Calculated properties

paraguanajuatite (Bi2Se3), Sn_Se, on the 6c site with 3 Bi neighbours at a mean 2.85 Å by r²SCAN+rVV10 (remark: this charge state isn't settled) -> d_min(Sn–Bi), q = -1 3.00 angstrom, displacement of Sn from the lattice site in charge state -1 0.57 angstrom